Crystal  Space group  Theory  Result  measured
monoclinic barium strontium calcium sulfide Ba₃Sr₂CaS₆  C2/m  r2SCAN+rVV10  field gradient Vzz (Sr) 1.69 ×10²¹ V/m²; field gradient's asymmetry (Sr) 0.01; quadrupole coupling size (Sr) 12.5 MHz; highest NQR line (Sr) 2.08 MHz; field gradient Vzz (Ca) 0.33 ×10²¹ V/m²; field gradient's asymmetry (Ca) 0.13  -
monoclinic intermetallic LaAgAl  C2/m  r²SCAN  interband ε2 (3 eV) 7.8; interband ε2 (5 eV) 6.7  -
triclinic BaCr₂(P₂O₇)₂  P1̄  r2SCAN+U  mean Bader charge (Ba) 1.71 e; mean Bader charge (Cr) 2.01 e; mean Bader charge (P) 3.88 e; mean Bader charge (O) -1.52 e  -
tetragonal titanium niobium germanide Ti₄NbGe₃  I4/mcm  r²SCAN  nearest neighbours (Ge–Ge) 2.56 Å; nearest neighbours (Nb–Nb) 2.56 Å; nearest neighbours (Ti–Ge) 2.64 Å  -
Ca2Y2Pt3  R-3m  r²SCAN  unscreened plasma energy of free electrons 3.65 eV; least unscreened plasma energy over polarisations 3.03 eV; lowest plasmon 10.89 eV; sunlight absorbed by an opaque piece 43 %; daylight through a 10 nm film 31 %; width of hyperbolic range 0.00 eV  -
cubic intermetallic Mg₃W₂Al₁₈  Fd3̄m  r²SCAN  permittivity at 633 nm (ε1) -6.5; permittivity at 633 nm (ε2) 41  -
tetragonal La₂Pt₃Ge₄Si  P4̄m2  r²SCAN  resistivity times mean free path along worst axis 32.3 ×10⁻¹⁶ Ω m²  -
rhombohedral rubidium bismuth uranium selenide Rb₃Bi₃USe₈  R3̄m  r2SCAN+rVV10  distance to the next valence band of its spin 0.00 eV  -
monoclinic potassium phosphide K₃P₂  C2/c  r2SCAN+rVV10  magnetisation 0.079 T; spin polarisation at Fermi level -94 %  -
rhombohedral AgFe₃(SO₄)₂(OH)₆  R3̄m  r2SCAN+U  shear modulus 39.5 GPa; Young's modulus 98.4 GPa; Poisson ratio 0.25; density 3.67 g/cm³; hydrostatic bulk modulus 61.7 GPa; universal anisotropy index 0.39  density 3.66 g/cm³ (argentojarosite, X-ray density)
orthorhombic lithium vanadium chloride Li₂VCl₄  Cmmm  r2SCAN+U  nearest neighbours (V–Cl) 2.49 Å; nearest neighbours (Li–Cl) 2.56 Å  -
La6GeSe2S3  C2/m  r2SCAN+rVV10  unscreened plasma energy of free electrons 3.08 eV; least unscreened plasma energy over polarisations 2.59 eV; lowest plasmon 11.73 eV; sunlight absorbed by an opaque piece 55 %; daylight through a 10 nm film 61 %; width of hyperbolic range 0.00 eV  -
orthorhombic intermetallic SrZnIn  Pnma  r²SCAN  electrons per atom (filled shells, Zn 3d) 10; band centre from the Fermi level (filled shells, Zn 3d) -7.23 eV; electrons per atom (filled shells, In 5s) 1.6; band centre from the Fermi level (filled shells, In 5s) -5.39 eV; electrons per atom (filled shells, In 5p) 3.3; band centre from the Fermi level (filled shells, In 5p) -1.63 eV  -
NdSm2Tb5  Pbam  r²SCAN  electrons per atom (filled shells, Nd 5d) 2.4; band centre from the Fermi level (filled shells, Nd 5d) -0.99 eV; electrons per atom (filled shells, Sm 5d) 2.3; band centre from the Fermi level (filled shells, Sm 5d) -0.96 eV; electrons per atom (filled shells, Tb 5d) 2.1; band centre from the Fermi level (filled shells, Tb 5d) -0.93 eV  -
tetragonal zirconium manganese ruthenium boride Zr₂MnRu₅B₂  P4/mbm  r²SCAN  mean Bader charge (Zr) 1.70 e; mean Bader charge (Mn) 0.58 e; mean Bader charge (Ru) -0.64 e; mean Bader charge (B) -0.39 e  -
triclinic C₆H₆B₂O₄F₂  P1̄  r2SCAN+rVV10  electrons per atom (filled shells, C 2p) 2.7; band centre from the valence band top (filled shells, C 2p) -4.57 eV; electrons per atom (filled shells, H 1s) 0.5; band centre from the valence band top (filled shells, H 1s) -6.66 eV; electrons per atom (filled shells, B 2p) 1.3; band centre from the valence band top (filled shells, B 2p) -5.20 eV  -